{"compound": "Si4O5N2 film on the Si(001) substrate", "system": "O atom (bonded to 2 Si at 1.64 Å with an angle of 166°; 2.2 Å from the defect's centre; 0.4 Å into the amorphous Si4O5N2 from the interface) at an N vacancy (charge 0; spin moment 1 μB; 0.4 Å into the amorphous Si4O5N2 from the interface) in a stack", "method": "HSE", "remark": "one small model of the interface", "q_IAO(O) in the ground state [e]": -0.89}
{"compound": "the reactant complex of the gas-phase ligand exchange Sc(C2H5)2Br + Zn(C2H5)2 → Sc(C2H5)3 + Zn(C2H5)Br", "system": "singlet", "method": "ωB97X-D3(BJ)", "r(Zn–Br) for the bond made in the reaction [Å]": 2.83, "Mayer bond index of the Zn-Br bond that the reaction creates": 0.20}
{"compound": "gas-phase dissociative electron attachment e⁻ + MgCpPh → MgPh⁻ + Cp", "method": "ωB97M-V//ωB97X-D3(BJ)", "remark": "not checked against measurements", "thermodynamic energy threshold E_thr at 0 K [eV]": 2.48}
{"compound": "2H-MoTe2 (P63/mmc) with Se on 1% of the Te sites (2.6×10²⁰ cm⁻³)", "system": "bulk layered crystal, periodic array of neutral dopants, at the undoped r2SCAN+rVV10 lattice, no spin-orbit coupling", "method": "TASK on r²SCAN+rVV10 geometries", "remark": "not checked against measurements", "ΔE_VBM (doped minus undoped, host cores aligned) [eV]": 0.003, "unfolded spectral weight of the valence band maximum [%]": 100, "VBM weight on Se [%]": 0.3, "dopant-induced CB edge shift (host-core reference) [eV]": 0.005, "Bloch spectral weight of the CB edge [%]": 100, "selenium character of the conduction band edge [%]": 0.2}
{"compound": "gas-phase dissociative ionization e⁻ + P(NEt2)2(OH) → P(NEt2)(OH) + NEt2⁺ (rearranged) + 2 e⁻", "method": "ωB97M-V//ωB97X-D3(BJ)", "remark": "not checked against measurements", "thermodynamic energy threshold E_thr at 0 K [eV]": 8.15}
{"compound": "c-diindium trioxide", "system": "Ni interstitial, in the q = +4 charge state", "method": "r²SCAN + T-matrix", "remark": "not checked against measurements; the defect's scattering is probably a little low; a charged defect's resonance can depend on the cell's size", "lowest resonance frequency in phonon scattering from the phase shifts, including broad resonances [THz]": 2.1}
{"compound": "α-Al2O3", "space_group": "R-3c", "system": "Ag on Al's site, charge +1, spin 1/2, about C1 symmetry, nucleus: O with 3 Al at 1.86 to 1.99 Å and 1 Ag at 1.96 Å, 1.96 Å from the atom with the most spin", "method": "r²SCAN on HSE06 geometries", "oxygen-17 quadrupole coupling constant (QCC) [MHz]": -7.41, "net spin within the atom's Voronoi cell [electrons]": 0.023}
{"compound": "the gas-phase ligand exchange WH2Cp2 + BCl3 → WHCp2Cl + BHCl2", "method": "transition-state theory with Eckart tunneling on r²SCAN-D4//ωB97X-D3(BJ)", "remark": "not checked against measurements", "common logarithm of the high-pressure limiting rate coefficient in cm³ molecule⁻¹ s⁻¹ at 100 °C": -22.3, "common logarithm of the high-pressure limiting rate coefficient in cm³ molecule⁻¹ s⁻¹ at 200 °C": -20.9, "common logarithm of the high-pressure limiting rate coefficient in cm³ molecule⁻¹ s⁻¹ at 300 °C": -19.9, "common logarithm of the high-pressure limiting rate coefficient in cm³ molecule⁻¹ s⁻¹ at 400 °C": -19.2}
{"compound": "clean InAs(110)", "system": "reaction PH3(g) → PH2* + H* (dissociative adsorption; PH2 goes to the In atom and H to the As atom) at two bonded surface atoms (bare In and bare As), 1.57 nm² cell", "method": "HSE06-D3(BJ)//r²SCAN+rVV10", "remark": "not checked against measurements", "adsorption energy prior to reaction, negative for binding [eV]": -0.82, "reaction energy relative to the separated reactants [eV]": -0.61}
{"compound": "excess fluorine atom in a-W4N", "system": "one simulation box, energy maximum along the lowest-barrier percolating route, surrounded by W at 2.05, 2.07 and 2.50 Å, before zero-point correction", "method": "RPBE on rescaled r²SCAN geometries", "remark": "not checked against measurements; a most stable site has a host atom moved to another place, and a lower one may have been missed; an unconverged hop may be higher; for H in metallic glasses such barriers are mostly above the measured ones; a learned potential made the glass", "diffusion barrier [eV]": 2.52}
{"compound": "Cd-doped wurtzite ZnO with Cd on 25% of cation sites", "system": "0% biaxially strained (0001) film, disorder represented by a single Zn36Cd12O48 SQS, concerted polarization flip through the flat-layered hexagonal structure", "method": "r²SCAN+rVV10", "volume per cation at the transition state [Å3]": 22.87, "transition-state c/a ratio": 1.444, "computed electronic band gap (at the transition state) [eV]": 1.1}
{"compound": "the gas-phase protolysis RuH(O)F3 + H2 → RuH2(O)F2 + HF", "method": "ωB97M-V//ωB97X-D3(BJ)", "remark": "this method missed its lab check on transition metals' reaction enthalpies; a species has a lower, rearranged form", "enthalpy of reaction at 298 K [kJ mol⁻¹]": -55.3, "Gibbs free energy of reaction at 100 °C and 1 bar [kJ mol⁻¹]": -65.1, "Gibbs free energy of reaction at 200 °C and 1 bar [kJ mol⁻¹]": -67.5, "Gibbs free energy of reaction at 300 °C and 1 bar [kJ mol⁻¹]": -69.8, "Gibbs free energy of reaction at 400 °C and 1 bar [kJ mol⁻¹]": -72.0}
{"compound": "OH⁻-induced splitting of SiF3-OSi(OH)3 (SiO2 model cluster) at its Si–O bond under aqueous conditions", "system": "plus 2 explicit H2O, etchant conc. 1 M, proceeding associatively", "method": "LC-ωPBE-D3(BJ)/SMD//B3LYP-D4", "remark": "this method missed its lab check; in ωB97M-V/SMD it lies below a neighboring minimum, so is no barrier from that side", "G_rel(TS2) at 25 °C (Si–O bond making, isolated reactants = 0) [kJ mol⁻¹]": -60.4}
{"compound": "interstitial-type O defect near the boundary of non-crystalline Al2O3 on non-crystalline InGaZn4O7", "system": "d = 0.1 Å from interface 1 into a-Al2O3, bonding: 2 O (q = +2), 2 Al + 3 Zn (q = -2)", "method": "r²SCAN", "remark": "one site in one model; one charge is only metastable; the glass itself may hold the carrier; not converged with the cell's size; the same calculation in HSE06 missed its lab check", "thermodynamic transition level ε(+2/0) relative to the valence band maximum of amorphous InGaZn4O7 [eV]": -0.21}
{"compound": "wurtzite Zn0.67Mg0.33O with Ca on 16.7% of the cation sites", "system": "stress-free, one quasi-random Zn24Mg16Ca8O48 cell", "method": "LDA", "remark": "the same calculation in r2SCAN+rVV10 missed its lab check", "electronic dielectric constant in the basal plane": 3.79, "ε_zz^∞ (z ∥ c)": 3.86}
{"compound": "aqueous conversion of [La(C6H4O2)(OH)(H2O)4] (distorted pentagonal bipyramidal, singlet, ligand bound by 2 phenolic O) to [La(C6H4O2)(OH)(H2O)5] (dodecahedral, singlet, ligand bound by 2 phenolic O)", "system": "balanced by liquid water; ligand, in any protonation state: catecholate", "method": "r²SCAN-D4/SMD//B3LYP-D4 with no outer waters", "remark": "not checked against measurements", "ΔG⦵ at 25 °C [kJ mol⁻¹]": 6.6}
{"compound": "F-43m ZnSe containing 3.4×10²⁰ cm⁻³ of N_Se defects (1.56% of Se sites)", "system": "neutral dopants arranged periodically, fixed undoped r2SCAN cell, without spin-orbit interaction", "method": "LAK on r²SCAN geometries", "remark": "the same calculation in HSE06 missed its lab check", "optical bandgap increase with E_F lowered rigidly in the undoped host bands to give the same hole count [eV]": 0.178, "conductivity effective mass of the undoped host with the same number of holes in the rigid-band model [m_0]": 0.702, "unscreened intraband plasma energy ħω_p of the dopant-free host with the Fermi level rigidly shifted to the same hole density [eV]": 0.821}
{"compound": "sphalerite zinc telluride", "system": "Ar interstitial", "method": "DD-RSH-CAM", "remark": "a lower state may be missing; this method missed its lab check", "only stable charge state [e]": 0.00}
{"compound": "loss of one H atom from adsorbed CH3OH to the Mo(110) surface, leaving CH3O* and H*, at a PF3 precoverage of 3.6 per nm²", "system": "A = 1.12 nm²", "method": "optB88-vdW//rev-vdW-DF2", "remark": "the same calculation in rev-vdW-DF2 missed its lab check on clean surfaces' barriers", "forward activation barrier from the adsorbed reactant [eV]": 0.48, "reverse activation energy relative to the separately adsorbed products [eV]": 1.84, "change in transition-state energy from the clean surface, with both energies relative to the gas [eV]": -0.21}
{"compound": "antipolar orthorhombic (Pbca) HfO2 with Gd on 6.25% of the cation sites and compensating vacancies on 1.56% of the O sites", "system": "clamped to the polar phase's (001) plane at +1% biaxial strain, in its own lowest orientation, one quasi-random Hf30Gd2O63 cell", "method": "r²SCAN+rVV10", "remark": "not checked against measurements", "shortest cell edge in the pseudocubic setting [Å]": 4.994, "intermediate axis length of the pseudocubic unit cell [Å]": 5.087, "largest of the three pseudocubic cell lengths [Å]": 5.303}
{"compound": "4H-carborundum", "system": "Mg-for-Si substitution paired with a F interstitial, hexagonal Si site, spin moment 1 μB in charge state -2 and 0 μB in charge state -3", "method": "DD-r²SCAN", "remark": "one charge is never the lowest (negative U); the pair isn't bound at some charges; such values missed their lab check", "lattice relaxation energy in charge state -2, starting from the relaxed structure of charge state -3 [eV]": 0.62, "Huang–Rhys factor in charge state -2, starting from the geometry of charge state -3": 12, "energy of the effective phonon mode at charge -2, 1D configuration coordinate for the -2/-3 transition [meV]": 48, "lattice relaxation energy in charge state -3, starting from the relaxed structure of charge state -2 [eV]": 0.76, "Huang–Rhys factor in charge state -3, starting from the geometry of charge state -2": 12, "energy of the effective phonon mode at charge -3, 1D configuration coordinate for the -2/-3 transition [meV]": 59}
{"compound": "atomic Cl adsorbed on Si-terminated C54-TiSi2(111) precovered with 1.7 C6H6 per nm²", "system": "A = 1.82 nm²", "method": "rev-vdW-DF2", "remark": "this method missed its lab check on clean surfaces; the clean surface's cell may differ in width", "change in E_ads with respect to the pristine surface (positive = less strongly bound) [eV]": -0.09}
{"compound": "amorphous In-Ga-Zn oxide (In:Ga:Zn = 5:1:6)", "system": "O atom (bonded to 1 Ga and 2 Zn at 1.81 to 1.94 Å), defect-free, quenched sample 6", "method": "r²SCAN", "remark": "such values missed their lab check; a learned potential made the glass", "¹⁷O quadrupolar coupling constant C_Q [MHz]": 3.91, "asymmetry parameter η of the electric field gradient tensor": 0.56}
{"compound": "monoclinic HfO2", "space_group": "P21/c", "system": "Ca on Hf's site next to S on O's site, charge -2, on the O site with 3 Hf at 2.04 to 2.14 Å, atom: Hf with 6 O at 2.06 to 2.22 Å and 1 S at 2.40 Å, 2.4 Å from the defect", "method": "HSE06 ΔSCF on r²SCAN geometries", "remark": "such values missed their lab check, which had only other elements; the frozen core may make Hf's shifts 10 to 20% too large", "Hf 4f core-level shift relative to the perfect crystal [eV]": -0.69}